Q: What does HISS give for interstitial C near the interface of nitrided SiO2 on the polar faces of 4H-SiC (5.9 Å into the 4H-SiC from interface 1, the Si face, (0001), of 4H-SiC against nitrided SiO2, bonded to 1 C + 2 Si at charge +2, bonded to 1 C + 3 Si at charge -2) (remark: one site in one model; shallow levels aren't counted; its rebonding leaves an atom further out short of a bond)?
A: The thermodynamically stable charge state with EF at the 4H-SiC valence band maximum is 2 e and the q at EF = E_CBM (4H-SiC) is -2 e.